Computed values

Crystal; Symmetry; Case; Functional; Net moment [μB/atom]
tetragonal MnPtCu2; I4/mmm; ↑↑ spin arrangement; r2SCAN; 1.1
CrHfF6; I4/mmm; spins alternating (110) planes; HSE06; 0.0
orthorhombic EuPtAl2; Cmcm; -; HSEsol; 1.8
Ti4IrCo; P4/mmm; +3.6% shear strain between [100] and [001]; PBEsol; 0.0